Mo2Ru4AgAl in R-3m, uniaxial ε_[0001] = -3.6%, ε⊥ = 0 / PET-OMat-S (machine-learned potential) / lowest zone-centre optic mode frequency (negative when imaginary) 117.2 cm-1
B2 IrAl, under biaxial strain of +1.5% in the (110) plane / PBEsol / lowest zone-centre optic mode frequency (negative when imaginary) 257.8 cm-1
CdAs2 in I4122 / PBEsol / lowest zone-centre optic mode frequency (negative when imaginary) 47.62 cm-1 / Tr(κL)/3 at 300 K 2.981 W/(m K) / in-plane (⊥ c) lattice thermal conductivity at 300 K 2.214 W/(m K) / lattice thermal conductivity in the c direction at 300 K 4.515 W/(m K) / average lattice thermal conductivity of the isotopically pure crystal at 300 K 2.998 W/(m K)
Al3PAs2 in Imm2 / GFN1-xTB (tight binding) / lowest zone-centre optic mode frequency (negative when imaginary) 67.64 cm-1
YTeCl in P4/nmm / PBEsol / lowest zone-centre optic mode frequency (negative when imaginary) 78.75 cm-1 / Tr(κL)/3 at 300 K 3.884 W/(m K) / in-plane (⊥ c) lattice thermal conductivity at 300 K 4.399 W/(m K) / lattice thermal conductivity in the c direction at 300 K 2.854 W/(m K) / average lattice thermal conductivity of the isotopically pure crystal at 300 K 3.947 W/(m K)
Rb2HgBr3Cl in Cm, using the K2HgBr3Cl cell parameters / PBEsol / lowest zone-centre optic mode frequency (negative when imaginary) 31.95 cm-1 / ⟨ε∞⟩ 3.650 / long-wavelength index of refraction (isotropic average) 1.910
Sr3AlO4F in I4/mcm / PBEsol / lowest zone-centre optic mode frequency (negative when imaginary) 67.08 cm-1 / ⟨ε∞⟩ 3.479 / long-wavelength index of refraction (isotropic average) 1.865 / linear birefringence (e-ray index minus o-ray index) -0.008
Ga6N2P3As in P3m1, +3% (0001) biaxial strain, out-of-plane dimension fixed / MACE-MPA-0 (machine-learned potential) / lowest zone-centre optic mode frequency (negative when imaginary) 41.84 cm-1
Mo3Ru in Immm / r2SCAN / lowest zone-centre optic mode frequency (negative when imaginary) 89.07 cm-1
SiGe4C in P3m1, +2.25% uniaxial strain along [1-100], other dimensions held / HSE06 / lowest zone-centre optic mode frequency (negative when imaginary) 69.65 cm-1
KYS2 in R-3m / PET-OMAD-S (machine-learned potential) / lowest zone-centre optic mode frequency (negative when imaginary) 102.9 cm-1
Li5CuO4 in C2/m, -1.5% (100) biaxial strain, out-of-plane dimension fixed / PBEsol / lowest zone-centre optic mode frequency (negative when imaginary) 243.7 cm-1